Simulation summary

crystal  case  theory  remark  result
gaseous Hf(NH2)(NMe2)3  name: amidotris(dimethylamido)hafnium  PBE0-D3(BJ)//ωB97X-D3(BJ)  not checked against measurements  vertical ionization energy 7.30 eV; adiabatic ionization energy 6.77 eV
gaseous RuF2(OH)  name: difluoro(hydroxo)ruthenium  CCSD(T)//ωB97X-D3(BJ)  not checked against measurements; spin-contaminated  vertical ionization energy 10.42 eV